Simulation summary

Q: What does r2SCAN give for Zr4ZnGa (I422)?
A: The modulus of rigidity is 50 GPa and the Young's modulus E is 130 GPa.

Q: What does r2SCAN give for Ta27CN27 (Amm2) (nonmagnetic calculation)?
A: The cell volume per atom is 10.7 Å^3/atom.

Task: estimate the r2SCAN result for Na4GaTiSi2O8(PO4) (Cc).
Answer: crystallographic density D_x 3.35 g/cm3, formation energy ΔE_cp relative to the most competing phases 40 meV per atom and cohesive energy per atom 5.42 eV/atom

Q: What does r2SCAN+rVV10 give for YGa6 (P4/nbm)?
A: The theoretical energy band gap is 0.00 eV.

Task: estimate the r2SCAN result for BaCaO2 (I41/amd).
Answer: theoretical energy band gap 2.88 eV

Task: estimate the r2SCAN result for K2AuSb (Cmcm).
Answer: cell volume per atom 34.0 Å^3/atom

Q: What does r2SCAN give for Ag2HgSiTeSe3 (Cm)?
A: The r2SCAN-calculated ε_inf is 9.50.

Task: estimate the RPBE result for the (112) surface of TaFePt2 (I4/mmm).
Answer: DFT (RPBE) adsorption energy for O* -0.932 eV